DFT results

perovskite BaZrO3 with 1 Mg for Zr and 1 W for Zr in 8 formula units, lowest arrangement found, stress-free, space group C2/m, pseudocubic axes a ≤ b ≤ c, single domain at 0 K and fixed strain
functional: r²SCAN+rVV10 with PBEsol's Born charges and ε∞
remark: this method missed its lab check; its symmetry isn't settled
mean static permittivity: 86.9
static permittivity along a: 108
static permittivity along b: 108
static permittivity along c: 44.0

zinc sulfide (F-43m), in tension along [110], other stresses relaxed
functional: DFT-r2SCAN
transverse strain (along [001], at 1% tensile strain): -0.6 %
transverse strain (along [001], at 2.5% tensile strain): -1.6 %
transverse strain (along [001], at 5% tensile strain): -3.2 %
transverse strain (along [001], at 7.5% tensile strain): -4.9 %
transverse strain (along [001], at 10% tensile strain): -6.7 %
transverse strain (along [001], at 12.5% tensile strain): -8.5 %

hydrolysis TS of the In-N bond in the InN cluster model InCl₂(H₂O)-NHIn(OH)₂(H₂O), solvated in water, 3 further explicit waters, in pure water, hydrolysis; at this point: In-N breaks and 2 H transfers
functional: ωB97M-V/SMD//B3LYP-D4
In-N Wiberg bond order (bond to the leaving group): 0.12
intrinsic atomic orbital charge on the central In: 1.31 e
intrinsic atomic orbital charge on the leaving N: -1.02 e

amorphous Ga-Zn oxide (Ga:Zn = 5:1), O atom (bonded to 2 Ga and 1 Zn; 3.61 Å from the defect) at interstitial H (charge -1; as a hydroxyl; nearest metals Ga at 2.4 Å, Ga at 2.5 Å, Ga at 2.9 Å, Ga at 3.0 Å and Ga at 3.2 Å)
functional: LAK on r²SCAN geometries
remark: such values missed their lab check; a learned potential made the glass; metals trap two of the electrons; includes a lasting rearrangement of the glass
quadrupole coupling C_Q of ¹⁷O: 4.26 MHz

nickel (Fm-3m), freestanding 0.2-nm-thick (111)-oriented thin film, 1 atomic layer
functional: DFT-PBEsol
density of states at the Fermi level: 2.25 states/(eV atom)

Si–N bond scission by aqueous HF/H₃PO₄ in the SiN_x model cluster Si(NHSiH₃)(NH₂)₂-NHSiH₃, 3 further explicit waters, etchant at 1 mol/L, its parts already together, associative path
functional: LC-ωPBE-D3(BJ)/SMD//B3LYP-D4
remark: this method missed its lab check; the change with temperature is unreliable; probably overstates the barrier, as another protonated group would leave first; ωB97M-V's Si-N barriers are far below those from measured etch rates
log10 of the Eyring rate per bond in s⁻¹ (80 °C, 1 mol/L of preassociated etchant): 8.0
log10 of the Eyring rate per bond in s⁻¹ (160 °C, 1 mol/L of preassociated etchant): 9.1

an O vacancy near the interface of Si4O5N2 on Si(001), 4.7 Å into the amorphous Si4O5N2 from interface 1, total charge 0, reaction: among the atoms of Si-Si + HF, a step that breaks F-H and forms Si-H and Si-F
functional: HISS
remark: one path at one site in one model; a more direct path may be much lower; the start is hardly a minimum; the reactants have a lower arrangement; not checked against measurements
forward barrier: 0.02 eV

rutile SnO2 (P42/mnm), N on O's site next to interstitial H, charge 0, Cs symmetry, local vibrational mode: the highest of 4, mainly a stretch of N-H
functional: DFT-r2SCAN
harmonic wavenumber: 3371 cm-1
harmonic wavenumber (D in place of the defect's H): 2459 cm-1
harmonic wavenumber (¹⁵N in place of ¹⁴N at the defect's N): 3364 cm-1

Ge(111):H (1 H per top Ge), etch step (*Ge)SiH2F → *GeH + SiHF(g) (SiHF leaving), 1.25 nm² cell
functional: rev-vdW-DF2//r²SCAN+rVV10
remark: r2SCAN+rVV10 missed its lab check on barriers; the products lie above the transition state; the saddle covers only part of the step
activation barrier: 1.75 eV
overall barrier (largest rise from any state to a later one, desorption included): 2.40 eV

quartz (silica) (P3₂21), Na-Ge pair (Naᵢ–Ge_Si), charge 0, spin 1/2, about C1 symmetry, nucleus: O with 1 Si at 1.60 Å, 1 Ge at 1.91 Å and 1 Na at 2.41 Å, 1.91 Å from the atom with the most spin
functional: PBEsol on HSE06 geometries
remark: this charge is never the stable one
isotropic ¹⁷O hyperfine coupling a: -116 MHz
axial ¹⁷O hyperfine coupling b (A∥ = a + 2b): -27.6 MHz
quadrupole coupling eQVzz/h of ¹⁷O: 4.02 MHz
net spin on the atom (in its Voronoi cell): 0.177 electrons

wurtzite AlN (P63mc), S on N's site next to a vacancy of N, charge -1, spin 1/2, about C1 symmetry, nucleus: S with 4 Al at 2.21 to 2.33 Å, part of the defect, 3.46 Å from the atom with the most spin
functional: DFT-HSE06
remark: the sign means little, as η is near 1
quadrupole coupling eQVzz/h of ³³S: -3.14 MHz
field-gradient asymmetry η: 0.95

monoclinic hafnium oxide (P2₁/c), H-vacancy pair (Hᵢ–V_O), on the O site with 3 Hf neighbours at a mean 2.08 Å, net spin 0 μB at charge +3 and 1 μB at charge +2
functional: DD-r²SCAN
remark: one charge is never the lowest (negative U); the pair isn't bound at some charges; such values missed their lab check
relaxation energy (charge +3, from the geometry of charge +2): 1.31 eV
Huang Rhys factor (charge +3, from the geometry of charge +2): 44
effective phonon energy (charge +3, along the +3/+2 configuration coordinate): 25 meV
relaxation energy (charge +2, from the geometry of charge +3): 1.31 eV
Huang Rhys factor (charge +2, from the geometry of charge +3): 43
effective phonon energy (charge +2, along the +3/+2 configuration coordinate): 26 meV